Calculations on a hydroxyl's O at interstitial H (charge +1) in low-density a-InGaZnO4 (ρ = 5.24 g/cm³) with r²SCAN with half a core hole (remark: such values missed their lab check; a learned potential made the glass; some sites aren't minima in HSE06; some sites include a lasting rearrangement of the glass) yield a standard deviation (1σ) of the O K-edge absorption centroid shift over 36 sites of 0.23 eV, a shift in the centre of gravity of the O K-edge absorption with respect to the same atom in the absence of the defect, mean across the 5 sites with 1 Ga and 1 Zn bonded neighbours of 1.22 eV, a shift of the O K-edge absorption centroid relative to the same atom without the defect, mean over the 4 sites bonded to 2 In of 1.31 eV, a shift in the centre of gravity of the O K-edge absorption with respect to the same atom in the absence of the defect, mean across the 6 sites with 2 In and 1 Zn bonded neighbours of 1.26 eV, a shift in the centre of gravity of the O K-edge absorption with respect to the same atom in the absence of the defect, mean across the 5 sites with 1 In and 1 Ga bonded neighbours of 1.49 eV and an average defect-induced shift in the spectral centroid of the O K edge, same atom with and without the defect, for the 3 absorbing sites bonded to 1 In, 1 Ga and 1 Zn of 1.18 eV.